Calculated properties

Ge3Si3N8 (space group R3, No. 146); PET-OMAD-S (machine-learned potential); V/N: 10.4 A^3/atom